* gas-phase dissociative ionization e⁻ + MoCp(CO)3 → MoCp(CO)2⁺ + CO + 2 e⁻: B2GP-PLYP-D3(BJ)//ωB97X-D3(BJ) (remark: not checked against measurements; a ground state's spin is unsure) minimum energy thermochemically required for the reaction at 0 K 9.23 eV
* gas-phase dissociative ionization e⁻ + Ru(EtCp)Et → Ru(EtCp) + C2H5⁺ + 2 e⁻: r²SCAN-D4//ωB97X-D3(BJ) (remark: not checked against measurements) minimum energy thermochemically required for the reaction at 0 K 11.40 eV